Na3Ca2SbO6 (Fddd), (103) surface by r2SCAN (remark: on (103), nearest to Ca and O) -> energy of H2's fragments side by side in r2SCAN -0.25 eV
Ti9Fe4Ir3Bi2 (P4mm), (001) surface by r2SCAN (remark: on the Bi side of (001), next to Fe and Ti) -> energy of H2's fragments side by side in r2SCAN 0.12 eV